DFT results

ilmenite-type ZnGeO₃ (R-3), interstitial magnesium atom by a hydrogen-like model (on r²SCAN's band mass) (remark: a hydrogen-like estimate) => defect's donor level, below the conduction-band bottom 0.02 eV, defect's deepest level, from the nearer band edge 0.07 eV
ordered MgGe₀.₅Si₀.₅N₂ (Pmn2₁), silver-on-silicon substitution by r²SCAN, against HSE06's band edges => defect's donor level, below the conduction-band bottom 3.87 eV, defect's acceptor level, above the valence-band top 1.62 eV, defect's deepest level, from the nearer band edge 1.62 eV